Simulation summary

Task: estimate the DFT-PBEsol result for RhPtTi<sub>2</sub> (#123).
Answer: ρ<sub>0λ</sub> within the basal plane 6.242 10⁻¹⁶ Ω m² and out-of-plane (c-axis) ρλ product 6.388 10⁻¹⁶ Ω m²

Q: What does DFT-PBEsol give for alpha-zirconium (#194)?
A: The ρ<sub>0λ</sub> within the basal plane is 14.97 10⁻¹⁶ Ω m² and the out-of-plane (c-axis) ρλ product is 9.709 10⁻¹⁶ Ω m².

Task: estimate the DFT-PBE result for Hf<sub>2</sub>CuAl (#156) (same cell size and shape as Ti<sub>2</sub>CuAl).
Answer: ρ<sub>0λ</sub> within the basal plane 13.34 10⁻¹⁶ Ω m² and out-of-plane (c-axis) ρλ product 32.28 10⁻¹⁶ Ω m²

Task: estimate the DFT-PBE result for L10 CoPt (P4/mmm) (spins alternating (110) planes).
Answer: ρ<sub>0λ</sub> within the basal plane 4.983 10⁻¹⁶ Ω m², out-of-plane (c-axis) ρλ product 5.452 10⁻¹⁶ Ω m² and energy difference ΔE relative to the calculation started from ferromagnetic (FM) order 284.4 meV per Co atom

Task: estimate the DFT-PBE result for ZrTiC (R3m).
Answer: ρ<sub>0λ</sub> within the basal plane 12.60 10⁻¹⁶ Ω m² and out-of-plane (c-axis) ρλ product 22.04 10⁻¹⁶ Ω m²

Q: What does rev-vdW-DF2 give for FeSe (iron selenide) (#129) (remark: doubtful)?
A: The ρ<sub>0λ</sub> within the basal plane is 11.99 10⁻¹⁶ Ω m² and the out-of-plane (c-axis) ρλ product is 231.8 10⁻¹⁶ Ω m².

Q: What does BLYP give for hexagonal tungsten carbide (pressurized to 12 GPa)?
A: The ρ<sub>0λ</sub> within the basal plane is 23.16 10⁻¹⁶ Ω m² and the out-of-plane (c-axis) ρλ product is 28.61 10⁻¹⁶ Ω m².

Q: What does DFT-PBEsol give for WNbC (P3m1)?
A: The ρ<sub>0λ</sub> within the basal plane is 11.32 10⁻¹⁶ Ω m² and the out-of-plane (c-axis) ρλ product is 9.424 10⁻¹⁶ Ω m².

Q: What does DFT-PBEsol give for TaMoN (P3m1)?
A: The ρ<sub>0λ</sub> within the basal plane is 7.307 10⁻¹⁶ Ω m² and the out-of-plane (c-axis) ρλ product is 5.909 10⁻¹⁶ Ω m².

Task: estimate the PBE+D3(BJ) result for SbI<sub>2</sub> (#139).
Answer: ρ<sub>0λ</sub> within the basal plane 15.51 10⁻¹⁶ Ω m² and out-of-plane (c-axis) ρλ product 51.87 10⁻¹⁶ Ω m²

Task: estimate the vdW-DF-cx result for gamma-titanium aluminide (#123).
Answer: ρ<sub>0λ</sub> within the basal plane 8.207 10⁻¹⁶ Ω m² and out-of-plane (c-axis) ρλ product 10.33 10⁻¹⁶ Ω m²

Task: estimate the DFT-PBEsol result for D022 titanium trialuminide (#139) (pressurized to 1.5 GPa).
Answer: ρ<sub>0λ</sub> within the basal plane 13.98 10⁻¹⁶ Ω m² and out-of-plane (c-axis) ρλ product 15.05 10⁻¹⁶ Ω m²

Q: What does DFT-PBE give for HfNbCN (#160) (same cell size and shape as TiNbCN)?
A: The ρ<sub>0λ</sub> within the basal plane is 7.467 10⁻¹⁶ Ω m² and the out-of-plane (c-axis) ρλ product is 12.59 10⁻¹⁶ Ω m².

Q: What does DFT-PBEsol give for InAuCuSn (#156)?
A: The ρ<sub>0λ</sub> within the basal plane is 9.595 10⁻¹⁶ Ω m² and the out-of-plane (c-axis) ρλ product is 13.03 10⁻¹⁶ Ω m².

Task: estimate the DFT-PBEsol result for ordered W<sub>0.25</sub>Mo<sub>0.75</sub> (#166).
Answer: ρ<sub>0λ</sub> within the basal plane 6.576 10⁻¹⁶ Ω m² and out-of-plane (c-axis) ρλ product 6.513 10⁻¹⁶ Ω m²

Task: estimate the DFT-PBE result for EuGe2-type CaSi2 (P-3m1).
Answer: ρ<sub>0λ</sub> within the basal plane 29.91 10⁻¹⁶ Ω m² and out-of-plane (c-axis) ρλ product 53.84 10⁻¹⁶ Ω m²